Calculated properties

r²SCAN predicts that MgBeSi2As4 in I-4 (at 300 K) has a cubic forces at classical thermal displacements percent of harmonic of 16, a four phonon percent of heat carrying phonons scattering of 10 and a tunnelling percent of conductivity of 0.00.
r²SCAN gives CaLu2O4 in Fd-3m (at 600 K) a cubic forces at classical thermal displacements percent of harmonic of 22, a four phonon percent of heat carrying phonons scattering of 7 and a tunnelling percent of conductivity of 8.